DFT results

1. TiGe2O6 (space group C2): MACE-MPA-0+D3(BJ) (machine-learned potential) cell volume per atom 15 Å³ per atom